Pt$_7$InSi$_2$ (space group I4/mmm) by r²SCAN => energy of formation -0.66 eV per atom
CaZn$_2$F$_6$ (space group Pbcn) by r²SCAN => energy of formation -3.13 eV per atom
Mg8Zr16N23S (space group Pm), no spin by r²SCAN => energy of formation -1.71 eV per atom
Pt$_2$Au$_{13}$ (space group P$\bar{1}$) by r²SCAN => energy of formation 0.01 eV per atom